Computed values

Calculations on gaseous ZrCl3(OAc) (name: (acetato)trichlorozirconium) with G0W0@ωB97X-D3(BJ)//ωB97X-D3(BJ) (remark: not checked against measurements) yield an EB of occupied level 7 (numbered from the HOMO, degenerate levels grouped) of 13.0 eV, an EB of occupied level 8 (numbered from the HOMO, degenerate levels grouped) of 13.3 eV, an EB of occupied level 9 (numbered from the HOMO, degenerate levels grouped) of 13.5 eV, an EB of occupied level 10 (numbered from the HOMO, degenerate levels grouped) of 15.1 eV, an EB of occupied level 11 (numbered from the HOMO, degenerate levels grouped) of 15.5 eV and an EB of occupied level 12 (numbered from the HOMO, degenerate levels grouped) of 17.2 eV.
With G0W0@ωB97X-D3(BJ)//ωB97X-D3(BJ), we obtain for gaseous SiMe3(NHSiMe3) (name: hexamethyldisilazane (HMDS)) an EB of occupied level 7 (numbered from the HOMO, degenerate levels grouped) of 14.3 eV, an EB of occupied level 8 (numbered from the HOMO, degenerate levels grouped) of 14.5 eV, an EB of occupied level 9 (numbered from the HOMO, degenerate levels grouped) of 14.8 eV, an EB of occupied level 10 (numbered from the HOMO, degenerate levels grouped) of 16.4 eV and an EB of occupied level 11 (numbered from the HOMO, degenerate levels grouped) of 16.4 eV.
Calculations on gaseous PdH(hfac) (name: (hexafluoroacetylacetonato)hydridopalladium) with G0W0@ωB97X-D3(BJ)//ωB97X-D3(BJ) (remark: not checked against measurements) yield an EB of occupied level 7 (numbered from the HOMO, degenerate levels grouped) of 13.6 eV, an EB of occupied level 8 (numbered from the HOMO, degenerate levels grouped) of 14.4 eV, an EB of occupied level 9 (numbered from the HOMO, degenerate levels grouped) of 15.0 eV, an EB of occupied level 10 (numbered from the HOMO, degenerate levels grouped) of 15.4 eV, an EB of occupied level 11 (numbered from the HOMO, degenerate levels grouped) of 15.5 eV and an EB of occupied level 12 (numbered from the HOMO, degenerate levels grouped) of 16.0 eV.
With G0W0@ωB97X-D3(BJ)//ωB97X-D3(BJ), we obtain for gaseous GeHEt (name: ethylhydridogermanium) an EB of occupied level 7 (numbered from the HOMO, degenerate levels grouped) of 16.4 eV.
With G0W0@ωB97X-D3(BJ)//ωB97X-D3(BJ), we obtain for gaseous MoClBr2 (name: dibromochloromolybdenum) (remark: not checked against measurements) an EB of occupied level 7 (numbered from the HOMO, degenerate levels grouped) of 12.2 eV, an EB of occupied level 8 (numbered from the HOMO, degenerate levels grouped) of 12.3 eV, an EB of occupied level 9 (numbered from the HOMO, degenerate levels grouped) of 12.8 eV, an EB of occupied level 10 (numbered from the HOMO, degenerate levels grouped) of 12.9 eV, an EB of occupied level 11 (numbered from the HOMO, degenerate levels grouped) of 13.0 eV and an EB of occupied level 12 (numbered from the HOMO, degenerate levels grouped) of 13.2 eV.
Calculations on gaseous VCl3(NCO) (name: trichloro(isocyanato)vanadium) with G0W0@ωB97X-D3(BJ)//ωB97X-D3(BJ) (remark: not checked against measurements) yield an EB of occupied level 7 (numbered from the HOMO, degenerate levels grouped) of 13.0 eV, an EB of occupied level 8 (numbered from the HOMO, degenerate levels grouped) of 13.0 eV, an EB of occupied level 9 (numbered from the HOMO, degenerate levels grouped) of 13.3 eV, an EB of occupied level 10 (numbered from the HOMO, degenerate levels grouped) of 13.4 eV, an EB of occupied level 11 (numbered from the HOMO, degenerate levels grouped) of 13.6 eV and an EB of occupied level 12 (numbered from the HOMO, degenerate levels grouped) of 13.6 eV.
Calculations on gaseous GeCl2Br (name: bromodichlorogermyl radical) with G0W0@ωB97X-D3(BJ)//ωB97X-D3(BJ) (remark: not checked against measurements) yield an EB of occupied level 7 (numbered from the HOMO, degenerate levels grouped) of 13.4 eV, an EB of occupied level 8 (numbered from the HOMO, degenerate levels grouped) of 13.7 eV, an EB of occupied level 9 (numbered from the HOMO, degenerate levels grouped) of 14.0 eV, an EB of occupied level 10 (numbered from the HOMO, degenerate levels grouped) of 14.0 eV, an EB of occupied level 11 (numbered from the HOMO, degenerate levels grouped) of 14.4 eV and an EB of occupied level 12 (numbered from the HOMO, degenerate levels grouped) of 17.5 eV.
Calculations on gaseous SiMe(OMe)2 (name: dimethoxo(methyl)silicon) with G0W0@ωB97X-D3(BJ)//ωB97X-D3(BJ) (remark: not checked against measurements) yield an EB of occupied level 7 (numbered from the HOMO, degenerate levels grouped) of 12.2 eV, an EB of occupied level 8 (numbered from the HOMO, degenerate levels grouped) of 12.4 eV, an EB of occupied level 9 (numbered from the HOMO, degenerate levels grouped) of 12.8 eV, an EB of occupied level 10 (numbered from the HOMO, degenerate levels grouped) of 14.1 eV, an EB of occupied level 11 (numbered from the HOMO, degenerate levels grouped) of 14.3 eV and an EB of occupied level 12 (numbered from the HOMO, degenerate levels grouped) of 15.4 eV.
Calculations on gaseous RhCl(OH) (name: chloro(hydroxo)rhodium) with G0W0@ωB97X-D3(BJ)//ωB97X-D3(BJ) (remark: not checked against measurements) yield an EB of occupied level 7 (numbered from the HOMO, degenerate levels grouped) of 12.1 eV, an EB of occupied level 8 (numbered from the HOMO, degenerate levels grouped) of 12.2 eV, an EB of occupied level 9 (numbered from the HOMO, degenerate levels grouped) of 12.3 eV, an EB of occupied level 10 (numbered from the HOMO, degenerate levels grouped) of 13.3 eV, an EB of occupied level 11 (numbered from the HOMO, degenerate levels grouped) of 13.4 eV and an EB of occupied level 12 (numbered from the HOMO, degenerate levels grouped) of 14.2 eV.
With G0W0@ωB97X-D3(BJ)//ωB97X-D3(BJ), we obtain for gaseous C2H5 (name: ethyl radical) (remark: not checked against measurements) an EB of occupied level 7 (numbered from the HOMO, degenerate levels grouped) of 15.9 eV, an EB of occupied level 8 (numbered from the HOMO, degenerate levels grouped) of 19.9 eV, an EB of occupied level 9 (numbered from the HOMO, degenerate levels grouped) of 20.6 eV, an EB of occupied level 10 (numbered from the HOMO, degenerate levels grouped) of 24.1 eV and an EB of occupied level 11 (numbered from the HOMO, degenerate levels grouped) of 24.6 eV.
With G0W0@ωB97X-D3(BJ)//ωB97X-D3(BJ), we obtain for gaseous SiFBr (name: bromofluorosilylene) (remark: not checked against measurements) an EB of occupied level 7 (numbered from the HOMO, degenerate levels grouped) of 24.3 eV and an EB of occupied level 8 (numbered from the HOMO, degenerate levels grouped) of 37.5 eV.
Calculations on gaseous HfPh(OMe)3 (name: trimethoxo(phenyl)hafnium) with G0W0@ωB97X-D3(BJ)//ωB97X-D3(BJ) (remark: not checked against measurements) yield an EB of occupied level 7 (numbered from the HOMO, degenerate levels grouped) of 12.0 eV, an EB of occupied level 8 (numbered from the HOMO, degenerate levels grouped) of 13.0 eV, an EB of occupied level 9 (numbered from the HOMO, degenerate levels grouped) of 14.0 eV, an EB of occupied level 10 (numbered from the HOMO, degenerate levels grouped) of 14.4 eV, an EB of occupied level 11 (numbered from the HOMO, degenerate levels grouped) of 14.9 eV and an EB of occupied level 12 (numbered from the HOMO, degenerate levels grouped) of 15.2 eV.
With G0W0@ωB97X-D3(BJ)//ωB97X-D3(BJ), we obtain for gaseous Ru(CO)4(CNMe) (name: tetracarbonyl(methyl isocyanide)ruthenium) (remark: not checked against measurements) an EB of occupied level 7 (numbered from the HOMO, degenerate levels grouped) of 15.4 eV, an EB of occupied level 8 (numbered from the HOMO, degenerate levels grouped) of 15.9 eV, an EB of occupied level 9 (numbered from the HOMO, degenerate levels grouped) of 16.2 eV, an EB of occupied level 10 (numbered from the HOMO, degenerate levels grouped) of 17.0 eV, an EB of occupied level 11 (numbered from the HOMO, degenerate levels grouped) of 18.3 eV and an EB of occupied level 12 (numbered from the HOMO, degenerate levels grouped) of 19.0 eV.
With G0W0@ωB97X-D3(BJ)//ωB97X-D3(BJ), we obtain for gaseous MoF2(OH) (name: difluoro(hydroxo)molybdenum) (remark: not checked against measurements) an EB of occupied level 7 (numbered from the HOMO, degenerate levels grouped) of 14.6 eV, an EB of occupied level 8 (numbered from the HOMO, degenerate levels grouped) of 15.0 eV, an EB of occupied level 9 (numbered from the HOMO, degenerate levels grouped) of 15.2 eV, an EB of occupied level 10 (numbered from the HOMO, degenerate levels grouped) of 15.7 eV, an EB of occupied level 11 (numbered from the HOMO, degenerate levels grouped) of 16.0 eV and an EB of occupied level 12 (numbered from the HOMO, degenerate levels grouped) of 17.7 eV.
With G0W0@ωB97X-D3(BJ)//ωB97X-D3(BJ), we obtain for gaseous ZrCp2Cl (name: chlorobis(cyclopentadienyl)zirconium) (remark: not checked against measurements) an EB of occupied level 7 (numbered from the HOMO, degenerate levels grouped) of 11.3 eV, an EB of occupied level 8 (numbered from the HOMO, degenerate levels grouped) of 13.1 eV, an EB of occupied level 9 (numbered from the HOMO, degenerate levels grouped) of 13.3 eV, an EB of occupied level 10 (numbered from the HOMO, degenerate levels grouped) of 13.8 eV, an EB of occupied level 11 (numbered from the HOMO, degenerate levels grouped) of 14.0 eV and an EB of occupied level 12 (numbered from the HOMO, degenerate levels grouped) of 17.7 eV.
With G0W0@ωB97X-D3(BJ)//ωB97X-D3(BJ), we obtain for gaseous Sc(NEtMe)2(OH) (name: bis(ethylmethylamido)(hydroxo)scandium) (remark: not checked against measurements) an EB of occupied level 7 (numbered from the HOMO, degenerate levels grouped) of 12.6 eV, an EB of occupied level 8 (numbered from the HOMO, degenerate levels grouped) of 13.4 eV, an EB of occupied level 9 (numbered from the HOMO, degenerate levels grouped) of 13.6 eV, an EB of occupied level 10 (numbered from the HOMO, degenerate levels grouped) of 14.3 eV, an EB of occupied level 11 (numbered from the HOMO, degenerate levels grouped) of 14.4 eV and an EB of occupied level 12 (numbered from the HOMO, degenerate levels grouped) of 14.8 eV.
With G0W0@ωB97X-D3(BJ)//ωB97X-D3(BJ), we obtain for gaseous SnEt (name: ethyltin) (remark: not checked against measurements) an EB of occupied level 7 (numbered from the HOMO, degenerate levels grouped) of 13.7 eV, an EB of occupied level 8 (numbered from the HOMO, degenerate levels grouped) of 14.8 eV, an EB of occupied level 9 (numbered from the HOMO, degenerate levels grouped) of 14.9 eV, an EB of occupied level 10 (numbered from the HOMO, degenerate levels grouped) of 15.1 eV, an EB of occupied level 11 (numbered from the HOMO, degenerate levels grouped) of 20.0 eV and an EB of occupied level 12 (numbered from the HOMO, degenerate levels grouped) of 23.8 eV.
With G0W0@ωB97X-D3(BJ)//ωB97X-D3(BJ), we obtain for gaseous V(CF3)Cl3 (name: trichloro(trifluoromethyl)vanadium) (remark: not checked against measurements) an EB of occupied level 7 (numbered from the HOMO, degenerate levels grouped) of 13.4 eV, an EB of occupied level 8 (numbered from the HOMO, degenerate levels grouped) of 13.5 eV, an EB of occupied level 9 (numbered from the HOMO, degenerate levels grouped) of 13.8 eV, an EB of occupied level 10 (numbered from the HOMO, degenerate levels grouped) of 13.8 eV, an EB of occupied level 11 (numbered from the HOMO, degenerate levels grouped) of 13.9 eV and an EB of occupied level 12 (numbered from the HOMO, degenerate levels grouped) of 14.5 eV.
Calculations on gaseous Fe(chd)(CO)3 (name: tricarbonyl(1,3-cyclohexadiene)iron) with G0W0@ωB97X-D3(BJ)//ωB97X-D3(BJ) (remark: not checked against measurements) yield an EB of occupied level 7 (numbered from the HOMO, degenerate levels grouped) of 12.1 eV, an EB of occupied level 8 (numbered from the HOMO, degenerate levels grouped) of 12.8 eV, an EB of occupied level 9 (numbered from the HOMO, degenerate levels grouped) of 13.9 eV, an EB of occupied level 10 (numbered from the HOMO, degenerate levels grouped) of 14.3 eV, an EB of occupied level 11 (numbered from the HOMO, degenerate levels grouped) of 14.5 eV and an EB of occupied level 12 (numbered from the HOMO, degenerate levels grouped) of 14.7 eV.
With G0W0@ωB97X-D3(BJ)//ωB97X-D3(BJ), we obtain for gaseous SiF3(StBu) (name: (tert-butanethiolato)trifluorosilane) an EB of occupied level 7 (numbered from the HOMO, degenerate levels grouped) of 14.5 eV, an EB of occupied level 8 (numbered from the HOMO, degenerate levels grouped) of 15.4 eV, an EB of occupied level 9 (numbered from the HOMO, degenerate levels grouped) of 15.8 eV, an EB of occupied level 10 (numbered from the HOMO, degenerate levels grouped) of 15.9 eV, an EB of occupied level 11 (numbered from the HOMO, degenerate levels grouped) of 16.0 eV and an EB of occupied level 12 (numbered from the HOMO, degenerate levels grouped) of 16.4 eV.
Calculations on gaseous GeMe3(iPr) (name: isopropyltrimethylgermane) with G0W0@ωB97X-D3(BJ)//ωB97X-D3(BJ) yield an EB of occupied level 7 (numbered from the HOMO, degenerate levels grouped) of 14.3 eV, an EB of occupied level 8 (numbered from the HOMO, degenerate levels grouped) of 14.8 eV, an EB of occupied level 9 (numbered from the HOMO, degenerate levels grouped) of 15.3 eV, an EB of occupied level 10 (numbered from the HOMO, degenerate levels grouped) of 16.2 eV and an EB of occupied level 11 (numbered from the HOMO, degenerate levels grouped) of 19.1 eV.
Calculations on gaseous TaO(NH2)3 (name: triamidooxotantalum) with G0W0@ωB97X-D3(BJ)//ωB97X-D3(BJ) (remark: not checked against measurements) yield an EB of occupied level 7 (numbered from the HOMO, degenerate levels grouped) of 16.5 eV, an EB of occupied level 8 (numbered from the HOMO, degenerate levels grouped) of 26.0 eV and an EB of occupied level 9 (numbered from the HOMO, degenerate levels grouped) of 26.4 eV.
Calculations on gaseous BiCl2 (name: bismuth dichloride) with G0W0@ωB97X-D3(BJ)//ωB97X-D3(BJ) (remark: not checked against measurements) yield an EB of occupied level 7 (numbered from the HOMO, degenerate levels grouped) of 18.6 eV, an EB of occupied level 8 (numbered from the HOMO, degenerate levels grouped) of 19.4 eV, an EB of occupied level 9 (numbered from the HOMO, degenerate levels grouped) of 24.4 eV and an EB of occupied level 10 (numbered from the HOMO, degenerate levels grouped) of 25.1 eV.
With G0W0@ωB97X-D3(BJ)//ωB97X-D3(BJ), we obtain for gaseous Ti(SiH3)(OMe)3 (name: trimethoxo(silyl)titanium) (remark: not checked against measurements) an EB of occupied level 7 (numbered from the HOMO, degenerate levels grouped) of 15.5 eV, an EB of occupied level 8 (numbered from the HOMO, degenerate levels grouped) of 15.6 eV, an EB of occupied level 9 (numbered from the HOMO, degenerate levels grouped) of 15.7 eV, an EB of occupied level 10 (numbered from the HOMO, degenerate levels grouped) of 16.8 eV, an EB of occupied level 11 (numbered from the HOMO, degenerate levels grouped) of 22.1 eV and an EB of occupied level 12 (numbered from the HOMO, degenerate levels grouped) of 30.3 eV.
With G0W0@ωB97X-D3(BJ)//ωB97X-D3(BJ), we obtain for gaseous Rh(NH2)(OAc)2 (name: bis(acetato)(amido)rhodium) (remark: not checked against measurements) an EB of occupied level 7 (numbered from the HOMO, degenerate levels grouped) of 12.3 eV, an EB of occupied level 8 (numbered from the HOMO, degenerate levels grouped) of 13.9 eV, an EB of occupied level 9 (numbered from the HOMO, degenerate levels grouped) of 14.5 eV, an EB of occupied level 10 (numbered from the HOMO, degenerate levels grouped) of 14.8 eV, an EB of occupied level 11 (numbered from the HOMO, degenerate levels grouped) of 15.8 eV and an EB of occupied level 12 (numbered from the HOMO, degenerate levels grouped) of 16.0 eV.
Calculations on gaseous RuF3 (name: ruthenium trifluoride) with G0W0@ωB97X-D3(BJ)//ωB97X-D3(BJ) (remark: not checked against measurements) yield an EB of occupied level 7 (numbered from the HOMO, degenerate levels grouped) of 14.6 eV, an EB of occupied level 8 (numbered from the HOMO, degenerate levels grouped) of 15.0 eV, an EB of occupied level 9 (numbered from the HOMO, degenerate levels grouped) of 15.3 eV, an EB of occupied level 10 (numbered from the HOMO, degenerate levels grouped) of 15.4 eV, an EB of occupied level 11 (numbered from the HOMO, degenerate levels grouped) of 16.0 eV and an EB of occupied level 12 (numbered from the HOMO, degenerate levels grouped) of 16.8 eV.
With G0W0@ωB97X-D3(BJ)//ωB97X-D3(BJ), we obtain for gaseous Zr(OEt)3 (name: triethoxozirconium) (remark: not checked against measurements) an EB of occupied level 7 (numbered from the HOMO, degenerate levels grouped) of 14.1 eV, an EB of occupied level 8 (numbered from the HOMO, degenerate levels grouped) of 14.4 eV, an EB of occupied level 9 (numbered from the HOMO, degenerate levels grouped) of 15.4 eV, an EB of occupied level 10 (numbered from the HOMO, degenerate levels grouped) of 15.7 eV, an EB of occupied level 11 (numbered from the HOMO, degenerate levels grouped) of 15.9 eV and an EB of occupied level 12 (numbered from the HOMO, degenerate levels grouped) of 20.0 eV.
With G0W0@ωB97X-D3(BJ)//ωB97X-D3(BJ), we obtain for gaseous dmbd (name: 2,3-dimethyl-1,3-butadiene) an EB of occupied level 7 (numbered from the HOMO, degenerate levels grouped) of 14.3 eV, an EB of occupied level 8 (numbered from the HOMO, degenerate levels grouped) of 14.8 eV, an EB of occupied level 9 (numbered from the HOMO, degenerate levels grouped) of 15.4 eV, an EB of occupied level 10 (numbered from the HOMO, degenerate levels grouped) of 16.4 eV, an EB of occupied level 11 (numbered from the HOMO, degenerate levels grouped) of 16.9 eV and an EB of occupied level 12 (numbered from the HOMO, degenerate levels grouped) of 19.4 eV.
Calculations on gaseous SiCl2Br (name: bromodichlorosilyl radical) with G0W0@ωB97X-D3(BJ)//ωB97X-D3(BJ) (remark: not checked against measurements) yield an EB of occupied level 7 (numbered from the HOMO, degenerate levels grouped) of 13.8 eV, an EB of occupied level 8 (numbered from the HOMO, degenerate levels grouped) of 14.3 eV, an EB of occupied level 9 (numbered from the HOMO, degenerate levels grouped) of 14.7 eV, an EB of occupied level 10 (numbered from the HOMO, degenerate levels grouped) of 17.3 eV, an EB of occupied level 11 (numbered from the HOMO, degenerate levels grouped) of 17.8 eV and an EB of occupied level 12 (numbered from the HOMO, degenerate levels grouped) of 24.8 eV.
With G0W0@ωB97X-D3(BJ)//ωB97X-D3(BJ), we obtain for gaseous CuCl(NMe3) (name: chloro(trimethylamine)copper) (remark: not checked against measurements) an EB of occupied level 7 (numbered from the HOMO, degenerate levels grouped) of 14.3 eV, an EB of occupied level 8 (numbered from the HOMO, degenerate levels grouped) of 14.6 eV, an EB of occupied level 9 (numbered from the HOMO, degenerate levels grouped) of 15.4 eV, an EB of occupied level 10 (numbered from the HOMO, degenerate levels grouped) of 17.3 eV, an EB of occupied level 11 (numbered from the HOMO, degenerate levels grouped) of 17.8 eV and an EB of occupied level 12 (numbered from the HOMO, degenerate levels grouped) of 21.3 eV.
Calculations on gaseous nPr (name: propyl radical) with G0W0@ωB97X-D3(BJ)//ωB97X-D3(BJ) (remark: not checked against measurements) yield an EB of occupied level 7 (numbered from the HOMO, degenerate levels grouped) of 19.3 eV, an EB of occupied level 8 (numbered from the HOMO, degenerate levels grouped) of 19.8 eV, an EB of occupied level 9 (numbered from the HOMO, degenerate levels grouped) of 21.8 eV, an EB of occupied level 10 (numbered from the HOMO, degenerate levels grouped) of 22.4 eV and an EB of occupied level 11 (numbered from the HOMO, degenerate levels grouped) of 25.1 eV.
With G0W0@ωB97X-D3(BJ)//ωB97X-D3(BJ), we obtain for gaseous Co(CO)(NO)(PH3) (name: carbonyl(nitrosyl)(phosphine)cobalt) (remark: not checked against measurements; spin-contaminated) an EB of occupied level 7 (numbered from the HOMO, degenerate levels grouped) of 8.7 eV, an EB of occupied level 8 (numbered from the HOMO, degenerate levels grouped) of 8.8 eV, an EB of occupied level 9 (numbered from the HOMO, degenerate levels grouped) of 9.1 eV, an EB of occupied level 10 (numbered from the HOMO, degenerate levels grouped) of 9.7 eV, an EB of occupied level 11 (numbered from the HOMO, degenerate levels grouped) of 12.2 eV and an EB of occupied level 12 (numbered from the HOMO, degenerate levels grouped) of 12.4 eV.